First-principles data

1. a-InGaZnO4 (low density, 5.24 g/cc), In atom (bonded to 6 O; 3.42 Å from the defect) at interstitial H (charge -1; as H on metal; nearest metals Ga at 1.6 Å, In at 2.7 Å, Ga at 2.7 Å, Ga at 2.9 Å and Zn at 2.9 Å): r²SCAN (remark: such values missed their lab check, which had only other elements; a learned potential made the glass; usually not the lowest form at this charge; the sign means little, as η is near 1) ¹¹⁵In quadrupolar coupling constant C_Q 248 MHz, EFG asymmetry parameter η 0.96